{"formula": "monoclinic Ga2O3", "case": "Mg_Ga-Mg_Ga, charge 0, spin 1, on the Ga site with 4 O at a mean 1.84 Å and the Ga site with 6 O at a mean 2.00 Å, about C1 symmetry, nucleus: Mg with 6 O at 2.01 to 2.13 Å, part of the defect, 2.08 Å from the atom with the most spin", "xc": "r2SCAN on HSE06 geometries", "²⁵Mg quadrupolar coupling constant CQ [MHz]": -3.98, "site spin magnetisation (Voronoi-cell integration) [electrons]": -0.005}
{"formula": "rock-salt MgO", "case": "B_Mg-H_i, charge +1, spin 1/2, about Cs symmetry, nucleus: Mg with 6 O at 2.07 to 2.12 Å, 4.69 Å from the atom with the most spin", "xc": "PBEsol on HSE06 geometries", "remark": "this charge is never the stable one", "²⁵Mg quadrupolar coupling constant CQ [MHz]": 2.74, "site spin magnetisation (Voronoi-cell integration) [electrons]": 0.015}
{"formula": "theta-Al2O3", "case": "Mg_Al-Vac_O, charge 0, spin 1/2, on the O site with 3 Al at a mean 1.83 Å and the Al site with 6 O at a mean 1.93 Å, about C1 symmetry, nucleus: Mg with 5 O at 1.95 to 2.10 Å, part of the defect, 3.33 Å from the atom with the most spin", "xc": "r2SCAN on HSE06 geometries", "remark": "this charge is never the stable one", "²⁵Mg quadrupolar coupling constant CQ [MHz]": 13.2, "site spin magnetisation (Voronoi-cell integration) [electrons]": 0.106}
{"formula": "m-HfO2", "case": "Mg_Hf-S_O, charge +1, spin 1/2, on the O site with 3 Hf at a mean 2.08 Å, about C1 symmetry, nucleus: Mg with 6 O at 2.00 to 2.47 Å and 1 S at 2.43 Å, part of the defect, 2.43 Å from the atom with the most spin", "xc": "r2SCAN on HSE06 geometries", "remark": "this charge is never the stable one; the sign means little, as η is near 1", "²⁵Mg quadrupolar coupling constant CQ [MHz]": -7.98}
{"formula": "beta-Si3N4", "sg": "P63/m", "case": "C on Si's site next to Mg on Si's site, charge -1, spin 1/2, about C1 symmetry, nucleus: Mg with 4 N at 1.94 to 2.02 Å, part of the defect, 3.24 Å from the atom with the most spin", "xc": "r2SCAN on HSE06 geometries", "²⁵Mg quadrupolar coupling constant CQ [MHz]": 6.51, "site spin magnetisation (Voronoi-cell integration) [electrons]": -0.002}
{"formula": "wurtzite GaN", "sg": "P63mc", "case": "Mg on Ga's site next to interstitial F, charge -1, spin 1/2, about Cs symmetry, nucleus: Mg with 1 F at 1.85 Å and 3 N at 2.00 to 2.04 Å, part of the defect, 2.88 Å from the atom with the most spin", "xc": "DD-PBE0 on HSE06 geometries", "²⁵Mg quadrupolar coupling constant CQ [MHz]": 23.1, "site spin magnetisation (Voronoi-cell integration) [electrons]": 0.002}
{"formula": "HfZrO4", "sg": "Pc", "case": "Mg on Hf's site next to N on O's site, polar orthorhombic phase, Hf and Zr in alternate (001) planes, charge +2, spin 1/2, on the O site with 2 Hf and 1 Zr at a mean 2.11 Å, about C1 symmetry, nucleus: Mg with 6 O at 1.93 to 2.33 Å and 1 N at 2.30 Å, part of the defect, 2.3 Å from the atom with the most spin", "xc": "DFT-HSE06", "²⁵Mg quadrupolar coupling constant CQ [MHz]": 12.4, "ηQ": 0.85, "site spin magnetisation (Voronoi-cell integration) [electrons]": 0.003, "Ns↑ − Ns↓ in the atom's PAW sphere [electrons]": -0.001, "local p-channel spin population (PAW-sphere projection) [electrons]": -0.001, "d-orbital spin population in the atom's PAW sphere [electrons]": 0.001}